Compound & Symmetry & System & Functional & Remark & Net spin moment of the cell [μB] & Largest spin moment on one atom [μB] \\
\hline
In2Al4P3As3 & Cm & neutral As vacancy (next to 3 Al and 1 In), 36-atom cell & DFT (PBEsol) & doubtful & 0.439 & 0.030 \\